Crystal & Case & Method & Remark & Result \\
\hline
surface reaction Co(CH$_2$CHCH$_2$)(CO)$_3$(a) → Co(CH$_2$CHCH$_2$)(CO)$_2$(a) + CO(a) on Si-terminated CoSi$_2$(111) with Cl preadsorbed at 8.1 atoms nm⁻² & surface cell area 1.49 nm² & rev-vdW-DF2 & this method missed its lab check on clean surfaces' barriers; the layer rearranges into a higher form than its reference, and a lower one may exist; the barrier may be far too high, as the top wasn't joined to the reactant; any barrier to entering the layer is left out; no saddle, as the path falls straight to the products & E$_a$,app along the proposed path (gas-phase reactant as reference) 0.11 eV \\
bare Ru(0001) & C atom (bonded to 2 H, N and C; one of 4 alike) of intact adsorbed SiH2(NEt2)2, coverage 0.63 per nm² & r2SCAN on r2SCAN+rVV10 geometries & at best metastable, as a reacted form is lower & ground-state QTAIM charge of C 0.41 e; net Bader charge of the core-ionized carbon atom, core-hole charge included -0.72 e; Bader electrons gained by the adsorbate upon core-hole creation (overestimates the charge transfer) 0.45; difference between the highest and lowest initial-state C 1s shifts of like atoms 0.46 eV \\
reactant complex of the gas-phase ligand exchange Mo((CH3)3CN)2Cl2 + Al(CH3)3 → Mo((CH3)3CN)2(CH3)Cl + Al(CH3)2Cl & multiplicity = 1 & ωB97X-D3(BJ) & - & entropy relative to the separated reactants at 298 K and 1 bar -216.7 J/(mol K); internuclear distance R(Mo–H) of the additional bond between the two reactant fragments 2.35 Å; Mayer bond order of the additional Mo–H bond between the two reactants 0.13; internuclear distance R(N–Al) of the additional bond between the two reactant fragments 1.99 Å; Mayer bond order of the additional N–Al bond between the two reactants 0.47; Hirshfeld partial charge summed over the first reactant's atoms 0.16 e \\
cation-anion co-doped bulk Al$_{0.67}$Sc$_{0.33}$N in the graphite-like hexagonal phase (sheets held planar, Hf replacing 2.08% of cations and C replacing 2.08% of anions) & σ = 0, single SQS configuration, Al$_{31}$Sc$_{16}$HfCN$_{47}$ & r2SCAN+rVV10 & - & mean Bader net atomic charge on aluminum 2.51 e; mean Bader net atomic charge on scandium 1.88 e; mean Bader net atomic charge on hafnium 2.31 e; mean Bader net atomic charge on nitrogen -2.28 e; mean Bader net atomic charge on carbon -2.92 e \\